Simulation summary

* monoclinic ZnBr3 (C2): GGA-PBEsol average volume per atom 32.7 Å³/atom